Within dielectric-dependent range-separated hybrid r2SCAN, C_S–V_S complex with both defects in the same S plane of free-standing monolayer 2H-WS₂ (remark: such values missed their lab check) is found to have a transition level above valence band (+1/0) of 0.12 eV, a transition level below conduction band (+1/0) of 2.81 eV, a transition level relative to the vacuum level (+1/0) of -6.32 eV, a transition level above valence band (0/-1) of 1.56 eV, a transition level below conduction band (0/-1) of 1.37 eV and a transition level relative to the vacuum level (0/-1) of -4.88 eV.

As on Si's site at the extrinsic stacking fault on (111) in Si [Fd-3m] (charge 0, with its carrier, as in a heavily doped crystal, relative to its site in the bulk) was studied in HSE06 on r2SCAN geometries (VASP) (remark: not checked against measurements; the cell has little or no gap), where its site energy (1.2 Å from the fault's middle, in cubic stacking) equals 0.004 eV, its site energy (2.0 Å from the fault's middle, in hexagonal stacking) equals 0.000 eV and its site energy (5.1 Å from the fault's middle, in cubic stacking) equals -0.013 eV.

A primary knock-on carbon atom in hexagonal silicon carbide [P6₃mc] (4H polytype, PKA on one of the inequivalent sites with 4 Si nearest neighbors, 192-atom supercell at 0 K, recoil toward a bonded neighbor about 3° off that bond axis, 3° from the closest bond direction, 68° from the c axis, impact parameter 0.1 Å with the Si atom 1.9 Å ahead, single trajectory at a PKA energy of 42.8 eV) was studied in RPBE on r2SCAN geometries (remark: not checked against measurements), where its energy stored in the relaxed damage equals 15.27 eV.

the transition state for the insertion reaction SiH₄ + SiH₂ → Si₂H₆ in the gas phase (reaction path with 2S+1 = 1) was studied in ωB97X-D3(BJ), where its magnitude of the imaginary frequency equals 212 cm-1 and its total Hirshfeld charge on the first reactant's atoms equals 0.15 e.

A Zn atom (bonded to 4 O; 3.38 Å from the defect) at an O vacancy holding one H (charge -1; as H on metal; the missing O was bonded to 2 In and 2 Ga; nearest metals Ga at 2.1 Å, In at 2.4 Å, Ga at 2.4 Å, In at 2.8 Å and In at 3.2 Å) in InGaZnO₄ (amorphous, quench rate = 270 K/ps) was studied in DFT (r2SCAN) (remark: not checked against measurements; a learned potential made the glass; it may ionize in a larger cell; metals trap two of the electrons, and in HSE06 such forms are almost never as stable as charge +1; includes a lasting rearrangement of the glass; without the cell's charged background, about 0.2 eV higher per unit of positive charge; with the core hole its sign may differ), where its initial-state Zn 1s binding-energy shift (relative to its element's mean in the defect-free film) equals -0.67 eV and its initial-state Zn 1s binding-energy shift (relative to the same atom without the defect) equals -0.18 eV.

Within optB88-vdW//rev-vdW-DF2, the reaction Ti(CH3)2Cp2(g) + 3 Al(CH3)3(g) → Al3Ti(s) + 21/5 CpH(g) + 89/10 H2(g) (remark: this method missed its lab check, putting depositions too far uphill) is found to have an electronic reaction energy of 6.73 eV, a reaction free energy with each gas at 1 bar (200 °C) of 1.04 eV, a reaction free energy with each gas at 1 bar (300 °C) of 0.15 eV and a reaction free energy with each gas at 1 bar (400 °C) of -0.74 eV.

Within PBE0-D3(BJ)//ωB97X-D3(BJ), F-atom loss on electron ionization of gaseous C₂F₂ (products: C₂F⁺ + F + 2 e⁻) (parent molecule: difluoroacetylene) is found to have a thermochemical threshold energy at 0 K of 16.44 eV.

Within rev-vdW-DF2, W(CH3C(CH2)(CH3)N)((CH3)3CN) adsorbed on W(110) (remark: this method missed its lab check; a ligand is bound by another atom than usual) is found to have a formation energy (against W(s), CH4(g), NH3(g) and H2(g)) of 3.12 eV.